Task: estimate the r²SCAN result for the (110) surface of Ti2ScSb (Cmcm) (d_slab = 7.8 Å).
Answer: average nearest-neighbor distance 2.819 Å, vertical distance between the film's topmost and bottommost nuclei 6.926 Å and shortest interatomic distance d_min 2.734 Å

Q: What does HSE06 give for In2NAs (Pmc21)?
A: The density of states within about 0.4 eV of the Fermi energy is 0.049 states/eV per atom.

Task: estimate the PBEsol result for a neutral Br self-interstitial in NbCs2Br2I4 (I4/mmm) (36 atoms per supercell).
Answer: density of states within about 0.4 eV of the Fermi energy 0.685 states/eV per atom

Q: What does PBEsol give for Rh5Cr (Cmmm)?
A: The formation enthalpy is -0.1 eV/atom.

Q: What does PBEsol give for Nb substituting for Zr in YZr2Ga9 (P4/mmm) (1 in 4)?
A: The density of states within about 0.4 eV of the Fermi energy is 0.403 states/eV per atom.

Task: estimate the PET-MAD-S 1.6 (machine-learned potential) result for Mg4CaSr5Ba6 (C2/m).
Answer: atomic volume 49 Å^3/atom

Task: estimate the rev-vdW-DF2 result for a substitutional Sb impurity at the Sn site (site 2 of 3) in SnGe (P-1) (on 1 of 12 sublattice sites) (remark: doubtful: it includes the strain energy of another functional's geometry).
Answer: substitutional energy 0.3 eV

Task: estimate the PET-OMat-S (machine-learned potential) result for a neutral B monovacancy (site 1 of 3) in Al2Ga2B3P7 (Cm) (42-atom cell, chemical potentials of the pure elements).
Answer: energy of formation 2.5 eV

Task: estimate the PBEsol result for the (010) surface of Cr3V (Cmcm) (d_slab = 8.0 Å).
Answer: specific surface energy 3.5 J/m^2

Task: estimate the optB88-vdW result for the (10-10) surface of AuRb2Cl (R-3m) (d_slab = 5.4 Å).
Answer: VBM depth below vacuum 4.7 eV

Q: What does PBEsol give for KCsSiF6 (F-43m) (remark: doubtful)?
A: The Poisson's ratio from the Hill-averaged bulk and shear moduli is 0.358, the shear sound speed (polycrystalline) is 1.352 km/s and the elastic Debye temperature θD is 174.8 K.

Task: estimate the PET-MAD-S 1.6+D3(BJ) (machine-learned potential) result for Sb6S4Se2Te3 (Cm).
Answer: bulk modulus B 30 GPa

Q: What does PBEsol give for a (001) film of Ni2PtF8 (about 8 Å thick (on the ordered crystal's own axes), with H for the outermost F)?
A: The net magnetization is 0.4 μ_B/atom.

Q: What does rVV10 give for a substitutional Fe impurity at the Bi site in Bi2InCu2Se2O4 (I4/mmm) (on 1 of 8 sublattice sites)?
A: The substitutional energy is 0.6 eV.

Task: estimate the LDA result for Li4Cd4TiAg (P4/m) (remark: doubtful: it includes the strain energy of another functional's geometry).
Answer: formation enthalpy -0.1 eV/atom

Task: estimate the PBEsol result for the (100) surface of Ni3Cu7 (C2/m) (12.4 Å film).
Answer: specific surface energy 2.4 J/m^2

Task: estimate the PBEsol result for a substitutional As impurity at the Te site (next to 4 Hg) in ZnHg3Se2Te2 (Pm) (on 1 of 8 sublattice sites).
Answer: substitutional energy 0.6 eV

Q: What does PBEsol+DMFT give for a neutral Pt monovacancy (next to 8 Pt and 4 Sb) in Pt6CrSb (P4/mmm) (32 atoms per supercell)?
A: The largest long-lived d-shell local moment in the paramagnetic state is 3.947 Bohr magnetons and the max. d-shell μ_inst is 4.098 Bohr magnetons.

Task: estimate the LDA result for a neutral Sb monovacancy (site 2 of 4) in Ga6InSb7 (P1) (28-atom cell, chemical potentials of the pure elements) (remark: doubtful: it includes the strain energy of another functional's geometry).
Answer: energy of formation 3.1 eV

Task: estimate the HSE06 result for Bi substituting for Si (9-fold site) in ScRuSi (P-62m) (1 in 9).
Answer: density of states within about 0.4 eV of the Fermi energy 0.181 states/eV per atom

Q: What does HSE06 give for the (10-11) surface of Co3Fe4 (R-3m) (d_slab = 10.1 Å)?
A: The computed band gap is 0.0 eV.

Q: What does MS-B86bl give for S substituting for Se (site 1 of 2) in Nb2MoSe2Te4 (P3m1) (1 in 8) (remark: doubtful: it includes the strain energy of another functional's geometry)?
A: The substitutional energy is 0.0 eV.

Task: estimate the HSE06 result for AlGa4In2ScAs8 (Pm).
Answer: atomic volume 25 Å^3/atom

Task: estimate the r²SCAN result for the (010) surface of CaLa2ZrO6 (P21/c) (12.0 Å film).
Answer: specific surface energy 1.1 J/m^2

Q: What does HSE06 give for a neutral Se monovacancy (site 1 of 4) in a sheet of Pt3Se4Te2 (27-atom cell, chemical potentials of the pure elements) (remark: doubtful: it includes the strain energy of another functional's geometry)?
A: The energy of formation is 2.1 eV.

Q: What does PBEsol give for a (11-20) film of LaY4Al2 (about 8 Å thick (on the ordered crystal's own axes), with In for the outermost Al)?
A: The density of states within about 0.2 eV of the Fermi energy is 1.255 states/eV per atom.

Q: What does HSE06 give for neutral interstitial H in AgMgF4 (P21/c) (24 atoms per supercell)?
A: The density of states within about 0.4 eV of the Fermi energy is 0.204 states/eV per atom.

Task: estimate the PBEsol result for the (11-20) surface of Cu3Ni3Co (R3m) (d_slab = 4.9 Å).
Answer: average nearest-neighbor distance 2.382 Å, vertical distance between the film's topmost and bottommost nuclei 3.656 Å and shortest interatomic distance d_min 2.320 Å

Task: estimate the HSE06 result for the (110) surface of Zn2CaSb2 (Amm2) (d_slab = 12.2 Å) (remark: doubtful: it includes the strain energy of another functional's geometry).
Answer: specific surface energy 0.7 J/m^2

Q: What does HSE06 give for the (010) surface of Ni6CoFe3 (P21/m) (d_slab = 8.0 Å) (remark: doubtful: it includes the strain energy of another functional's geometry)?
A: The specific surface energy is 1.8 J/m^2.

Q: What does PBEsol give for the (10-10) surface of CrGe (chromium monogermanide) (P6/mmm) (d_slab = 10.0 Å)?
A: The density of states within about 0.2 eV of the Fermi energy is 0.740 states/eV per atom.

Q: What does HSE06 give for the (11-20) surface of MnCu3Al6 (P3m1) (8.2 Å film)?
A: The computed band gap is 0.0 eV.